DFT results

Pb2Fe3O8 (C2/m) by r²SCAN → volume 12.4 Å³ per atom
Ba6Cr5SiO16 (Pmn2_1) by r²SCAN+U → largest atomic moment 2.37 μB, magnetisation 0.00 T, lead of parallel spins over the best other order -82 meV per magnetic atom
Mo5CoB4 (P4/m) by GGA-PBE → calculated band gap 0.00 eV
RbF (R3m) by r²SCAN+rVV10 → energy of formation -2.90 eV per atom [experiment: RbF (rock-salt, Fm-3m): formation enthalpy = -2.846 eV/atom (298 K)]
BaFeSi2O6 (P4/m) by r²SCAN+U → energy of formation -2.89 eV per atom
NaCuHf2Se5 (Cmcm) by GGA-PBE → net moment 0.00 μB per atom
LiIn5S4 (F-43m) by GGA-PBE → calculated band gap 1.96 eV
hexagonal antiperovskite LiBa3N by r²SCAN → energy of formation -0.38 eV per atom
OsSbS (P2_1/c) by GGA-PBE → density 10.04 g/cm³, energy above competing phases -58 meV/atom, cohesive energy 4.96 eV/atom [experiment: density = 10.35 g/cm³ (arsenopyrite type, 298 K, X-ray density)]
α-CoV2O6 (C2/m) by r²SCAN+U → lesser of the donor's d share of the valence edge and the acceptor's d share of the conduction edge 51 %
Ir2Se2IBr (Pmc21) by r²SCAN → density 8.17 g/cm³, energy above competing phases 70 meV/atom, cohesive energy 3.93 eV/atom
Be2CrCl6 (C2/m) by r²SCAN+rVV10 → density 2.34 g/cm³, cohesive energy 3.75 eV/atom
CrO (P4_2/m) by r²SCAN+U → density 5.11 g/cm³
Li6CuN3 (P2/c) by r²SCAN → density 1.97 g/cm³, cohesive energy 2.93 eV/atom
LaFeSi (P4/nmm) by r²SCAN → volume 20.7 Å³ per atom
LaBC5 (C222_1) by PET-OMat, Reuss's bound at 300 K (on a structure that the potential relaxed and DFT didn't) → Reuss bulk modulus at 300 K by a learned potential 109 GPa
CsLi3ICl3 (P-62c) by GGA-PBE → energy of formation -1.75 eV per atom
KGeCl3 (P2_1/m) by r²SCAN → volume 29.1 Å³ per atom
KAgLa2Se4 (Imma) by r²SCAN → calculated least direct gap 2.38 eV
Mn5F12 (R-3) by r²SCAN+U (remark: the magnetic order is undecided) → net moment 0.18 μB per atom
LuTaO4 (I4_1/a) by r²SCAN → density 9.81 g/cm³, energy above competing phases 14 meV/atom, cohesive energy 7.45 eV/atom [experiment: LuTaO4 (phase not stated): density = 9.75 g/cm³]
LiN3 (C2/m) by r²SCAN+rVV10 → energy of formation -0.21 eV per atom [experiment: formation enthalpy = 10.8 kJ/mol, or 0.028 eV/atom (298 K)]
Cs2LiMoF5 (P4/mmm) by r²SCAN+U → volume 18.7 Å³ per atom
Co2TcO4 (Imma) by r²SCAN+U → bipolar splitting 1 eV